First-principles data

With transition-state theory on rev-vdW-DF2//r²SCAN+rVV10 (no better than guessing on published processes), we obtain for the initial uptake of (benzene)(1,3-cyclohexadiene)ruthenium with no inhibitor on clean Ru(0001) compared with amorphous TiO2 with an OH density of 4.1 nm⁻² (P_prec = 10 Pa) (remark: this method missed its lab check on sticking probabilities; first steps on ideal surfaces, not a film's selectivity; one patch of a glass that a learned potential made; the limits are for a further step that takes 1 s or no time; this approach missed its lab check on selectivity; uptake on Ru(0001) may be too high; uptake on TiO2 may be too low) a lower estimate of log10 of the relative uptake rate, Ru(0001) vs. TiO2, at T = 150 °C of 0.6, a lower estimate of log10 of the relative uptake rate, Ru(0001) vs. TiO2, at T = 250 °C of 1.6, a lower estimate of log10 of the relative uptake rate, Ru(0001) vs. TiO2, at T = 350 °C of 2.3, an upper limit of the log10 uptake-rate ratio Ru(0001)/TiO2 at 150 °C of 6.3, an upper limit of the log10 uptake-rate ratio Ru(0001)/TiO2 at 250 °C of 8.8 and an upper limit of the log10 uptake-rate ratio Ru(0001)/TiO2 at 350 °C of 10.6.